Simulation summary

Formula  Symmetry  Case  Theory  Surface energy [J m⁻²]
K2PdPt3S6  R-3m  (0001) surface  r2SCAN+rVV10  0.29